First-principles data

amorphous InGaZnO4 surface model (OH coverage = 6.9 nm⁻²), band of the antisymmetric C-H stretch of CH3 bonded to Si (the higher in wavenumber of 2 such; 3 modes per cell) at the reacting site after the step O-H* + O-SiMe2(NMe2)* → (O)2SiMe2* + HNMe2 (earlier: SiMe2(NMe2)2 binds at O-H and loses NMe2 as HNMe2), A_cell = 1.2 nm²; rev-vdW-DF2 (remark: such values missed their lab check in r2SCAN+rVV10; one small patch, and a learned potential made the glass; the product may have lower forms); harmonic wavenumber (intensity-weighted mean): 3014 cm-1
hydroxylated α-cristobalite SiO2(101) (single silanols, 4.9 OH/nm²), band of the O-H stretch of hydrogen-bonded OH bonded to Si (the 3rd highest in wavenumber of 3 such; one mode per cell) at the reacting site after the step O-SiMe3* + Sn(NMe2)4 → O-Sn(NMe2)3* + SiMe3(NMe2) (earlier: SiMe3(NMe2) binds at O-H and loses NMe2 as HNMe2), A_cell = 1.6 nm²; rev-vdW-DF2 (remark: such values missed their lab check in r2SCAN+rVV10; the product may have lower forms); harmonic wavenumber: 2731 cm-1
Si0.5Ge0.5(100) bearing OH at the Si end and H at the Ge end of each dimer, zigzagging along the dimer row, band of the rock of CH3 bonded to Si (mixed with the antisymmetric Si-C stretch of CH3 bonded to Si; the 2nd highest in wavenumber of 3 such; 2 modes per cell) at the reacting site after the step O-H* + SiMe3(NMe2) → O-SiMe3* + HNMe2, A_cell = 1.2 nm²; rev-vdW-DF2 (remark: one random arrangement of the alloy; the product may have lower forms); harmonic wavenumber (intensity-weighted mean): 750 cm-1
Si(100)-(2×1):H with one H bonded to each Si of every dimer, band of the antisymmetric C-H stretch of CH3 bonded to C (12 modes per cell) at the reacting site after the step Si-H* + Mo(NtBu)2(NMe2)2 → Si-Mo(NtBu)2(NMe2)* + HNMe2, A_cell = 1.2 nm²; r2SCAN+rVV10 (remark: the product may have lower forms); harmonic wavenumber (intensity-weighted mean): 3099 cm-1; anharmonic wavenumber (Morse estimate): 2972 cm-1; harmonic wavenumber with D in place of H: 2295 cm-1
4H-carborundum, Si-site vanadium neighboring a C-on-Si antisite, 4H polytype, charge +1, Cs symmetry, local vibrational mode: the 3rd highest of 6 found about its light atoms, in a phonon gap; RPBE at r2SCAN's lattice (remark: its lab check passed, but had no case like this; the defect has a further local mode, which wasn't calculated); harmonic wavenumber: 713 cm-1
bare Cu(111), band of the umbrella of CH3 bonded to N (mixed with the antisymmetric deformation of CH3 bonded to Si; 2 modes per cell) at the reacting site after the step SiMe3(NMe2) → SiMe3* + NMe2*, 0.9 nm² cell; r2SCAN+rVV10 (remark: such values missed their lab check in r2SCAN+rVV10; the product may have lower forms); harmonic wavenumber (intensity-weighted mean): 1437 cm-1; harmonic wavenumber with D in place of H: 1094 cm-1
gallium mononitride (GaN), vacant Ga site neighboring Ga-site Si, charge 0, C1 symmetry, local vibrational mode: the 3rd highest of 7, mainly a stretch of N-Si; RPBE at r2SCAN's lattice (remark: the ground state's spin is unsure; may lie within the host's longitudinal optical band); harmonic wavenumber: 748 cm-1
rutile tin(IV) oxide (P42/mnm, tetragonal), O-site N neighboring Sn-site Ga, charge +4, C1 symmetry, local vibrational mode: the 2nd highest of 4 found about its light atoms, an asymmetric O-N-O stretch; PBEsol at r2SCAN's lattice (remark: its lab check passed, but had no case like this); harmonic wavenumber: 1159 cm-1
sinoite (disilicon dinitride oxide), Si-site Al neighboring Si-site Al, charge 0, C1 symmetry, local vibrational mode: the 2nd highest of 2, mainly a stretch of N-Al, in a phonon gap; HSE06 at r2SCAN's lattice (remark: its lab check passed, but had no case like this; may lie within the host's longitudinal optical band); harmonic wavenumber: 792 cm-1
zinc-blende CdTe (F-43m), In on Cd's site next to interstitial H, charge 0, C3v symmetry, local vibrational mode: the 3rd highest of 3, mostly of atoms other than the defect's H, 2-fold degenerate; PBEsol at r2SCAN's lattice (remark: may lie within the host's longitudinal optical band); harmonic wavenumber (64-site cell, one k-point): 161 cm-1
clean Si0.25Ge0.75(001)-(2×1) surface, band of the rock of CH3 bonded to Si (mixed with the wag of SiH2 bonded to C and Si; 2 modes per cell) at the reacting site after the step SiH3CH3(g) → SiH2CH3* + H* (at the two atoms of one dimer (bare Si and bare Si)), A_cell = 2.5 nm²; r2SCAN+rVV10 (remark: the product may have lower forms); harmonic wavenumber (intensity-weighted mean): 868 cm-1; harmonic wavenumber with D in place of H: 677 cm-1
ZnTe (F-43m), interstitial H, charge -1, C2v symmetry, local vibrational mode: the 2nd highest of 4; PBEsol at r2SCAN's lattice; harmonic wavenumber (64-site cell, one k-point): 988 cm-1
β-Si3N4(0001) functionalized with OH at 6.0/nm² and NH at 6.0/nm², band of the bend of OH bonded to Si (4 modes per cell) at the reacting site before the step O-H* + Hf(NMe2)4 → O-Hf(NMe2)3* + HNMe2, A_cell = 1.5 nm²; r2SCAN+rVV10 (remark: such values missed their lab check in r2SCAN+rVV10); harmonic wavenumber (intensity-weighted mean): 980 cm-1; harmonic wavenumber with D in place of H: 747 cm-1
amorphous HfO2 surface model (OH coverage = 6.7 nm⁻²), band of the bend of OH bonded to two Hf (the highest in wavenumber of 6 such; one mode per cell), A_cell = 1.2 nm²; rev-vdW-DF2 (remark: such values missed their lab check in r2SCAN+rVV10; one small patch, and a learned potential made the glass); harmonic wavenumber: 1281 cm-1
clean alpha-Al2O3 (0001), band of the Mo-O stretch of O bonded to two Al and Mo (mixed with the Al-O stretch of O bonded to two Al and Mo; one mode per cell) at the reacting site after the step MoCl5 → MoCl4* + Cl*, A_cell = 1.4 nm²; rev-vdW-DF2 (remark: such values missed their lab check in r2SCAN+rVV10; the product may have lower forms); harmonic wavenumber: 746 cm-1
clean (111) surface of rhodium, band of the umbrella of CH3 bonded to C (2 modes per cell) at the reacting site after the step ZnEt2 → ZnEt* + Et*, A_cell = 1.0 nm²; GGA-PBEsol (remark: such values missed their lab check in r2SCAN+rVV10; the product may have lower forms); harmonic wavenumber (intensity-weighted mean): 1335 cm-1
Ru(0001) covered by a quarter monolayer of hcp-hollow O in a (2×2) structure, band of the symmetric C-H stretch of CH3 bonded to N (one mode per cell) at the reacting site after the step SiMe3(NMe2) → SiMe3* + NMe2*, A_cell = 1.0 nm²; r2SCAN+rVV10 (remark: such values missed their lab check in r2SCAN+rVV10; the product may have lower forms); harmonic wavenumber: 2966 cm-1; anharmonic wavenumber (Morse estimate): 2834 cm-1; harmonic wavenumber with D in place of H: 2128 cm-1
monoclinic ZrO2 (P21/c), Cl on O's site next to interstitial O, charge +1, at a 3-fold site of O, C1 symmetry, local vibrational mode: the only one, mainly a stretch of O-O; PBEsol at r2SCAN's lattice (remark: its lab check passed, but had no case like this); harmonic wavenumber: 881 cm-1
bare Mo(110), band of the symmetric stretch of H bonded to Mo and Si (mixed with the antisymmetric stretch of H bonded to Mo and Si; one mode per cell) at the reacting site after the step SiH3* → SiH2* + H* (earlier: SiH4 dissociates at its bond to H), 1.1 nm² cell; GGA-PBEsol (remark: such values missed their lab check in r2SCAN+rVV10; the product may have lower forms); harmonic wavenumber: 1560 cm-1
AlN(10-10) with NH2 and H coadsorbed one per site on all first-layer Al and N atoms respectively, band of the torsion of CH3 bonded to N (mixed with the skeletal bend at Hf bonded to five N; rock of CH3 bonded to N; one mode per cell) at the reacting site after the step N-H* + Hf(NMe2)4 → N-Hf(NMe2)3* + HNMe2, A_cell = 0.9 nm²; GGA-PBEsol (remark: the product may have lower forms; less sure, as it couples to atoms that were held); harmonic wavenumber: 297 cm-1
zinc monoxide (ZnO), Zn-site Sn neighboring O-site N, charge +1, Cs symmetry, local vibrational mode: the only one found about its light atoms, mainly a stretch of Sn-N; PBEsol at r2SCAN's lattice (remark: its lab check passed, but had no case like this); harmonic wavenumber: 693 cm-1
germanium (Ge), substitutional P impurity neighboring a substitutional P impurity, at the measured lattice, charge 0, D3d symmetry, local vibrational mode: the highest of 2, shared by the defect's P and P, 2-fold degenerate; r²SCAN (remark: a nearby empty level may soften the modes too much; the cell may be too small; may depend on the cell's size and k-points); harmonic wavenumber: 356 cm-1
clean (111) surface of iridium, band of the rock of CH3 bonded to C (mixed with the wag of CH2 bonded to C and Ir; the 2nd highest in wavenumber of 3 such; 2 modes per cell) at the reacting site after the step ZnEt* → Zn* + Et* (earlier: ZnEt2 dissociates at its bond to Et), A_cell = 1.0 nm²; rev-vdW-DF2 (remark: such values missed their lab check in r2SCAN+rVV10; the product may have lower forms); harmonic wavenumber (intensity-weighted mean): 925 cm-1
hydroxylated bixbyite-type Y2O3(111) (3.1 bridging OH nm⁻²), band of the symmetric C-H stretch of CH3 bonded to Si (3 modes per cell) at the reacting site after the step O-H* + SiMe3(NMe2) → O-SiMe3* + HNMe2, A_cell = 1.9 nm²; GGA-PBEsol (remark: such values missed their lab check in r2SCAN+rVV10; the product may have lower forms); harmonic wavenumber (intensity-weighted mean): 2897 cm-1
cubic (zinc-blende) ZnS(110) with H2S adsorbed two-thirds molecularly and one-third dissociatively as SH and H, at one molecule per surface Zn site, band of the scissor of SH2 bonded to Zn (3 modes per cell) at the reacting site before the step S-H* + SiMe3(NMe2) → S-SiMe3* + HNMe2, A_cell = 1.2 nm²; GGA-PBEsol; harmonic wavenumber (intensity-weighted mean): 1099 cm-1
2H-moly disulfide (P63/mmc, hexagonal), S-site Se neighboring S-site C, 2H polytype, at the measured lattice, charge 0, C3v symmetry, local vibrational mode: the 3rd highest of 3, mostly of atoms other than the defect's C, 2-fold degenerate, in a phonon gap; RPBE (remark: its lab check passed, but had no case like this); harmonic wavenumber: 243 cm-1
clean (111) surface of aluminum, band of the bend of CH bonded to two C (mixed with the C-C stretch of CH bonded to two C; the 4th highest in wavenumber of 6 such; one mode per cell) at the reacting site after the step RuCp2 → Ru(C5H5)* + C5H5*, A_cell = 1.1 nm²; GGA-PBEsol (remark: such values missed their lab check in r2SCAN+rVV10; the product may have lower forms); harmonic wavenumber: 977 cm-1
aluminium arsenide (AlAs), H interstitial neighboring Al-site Si, charge 0, C3v symmetry, local vibrational mode: the 2nd highest of 2, a bend or wag of H across its bond to Si, 2-fold degenerate; PBEsol at r2SCAN's lattice; harmonic wavenumber (64-site cell, one k-point): 827 cm-1
indium monophosphide (InP), vacant In site neighboring In-site Si, charge -1, C1 symmetry, local vibrational mode: the highest of 7, mainly a stretch of P-Si; r²SCAN (remark: a nearby empty level may soften the modes too much); harmonic wavenumber: 444 cm-1; harmonic wavenumber (64-site cell, one k-point): 446 cm-1; harmonic wavenumber (³⁰Si in place of ²⁸Si at the defect's Si): 434 cm-1
cubic diamond (carbon), C self-interstitial neighboring a C self-interstitial, charge 0, C1 symmetry, local vibrational mode: the 2nd highest of 5 found about its light atoms; RPBE at r2SCAN's lattice (remark: the defect has a further local mode, which wasn't calculated); harmonic wavenumber: 1845 cm-1
ordered Hf0.5Zr0.5O2 (Pc, monoclinic), O-site C neighboring O-site C, polar orthorhombic phase, Hf and Zr in alternate (001) planes, charge +4, at a 4-fold site of O, C1 symmetry, local vibrational mode: the 3rd highest of 4; RPBE at r2SCAN's lattice (remark: its lab check passed, but had no case like this; the structure may be metastable in r2SCAN); harmonic wavenumber: 918 cm-1
zinc-blende boron nitride, H interstitial neighboring B-site C, charge -2, C1 but nearly Cs symmetry, local vibrational mode: the 3rd highest of 3, a bend or wag of H across its bond to C; r²SCAN; harmonic wavenumber: 1443 cm-1